Simulation summary

crystal  space group  case  functional  calculated band gap with spin-orbit coupling [eV]  calculated gap bowing [eV]
CuAlSe1.5Te0.5  I-42d, No. 122  randomly substituted solid solution  HSE06  2.07  1.05
Ga0.631In0.369P  F-43m, No. 216  randomly substituted solid solution  HSE06  2.13  0.73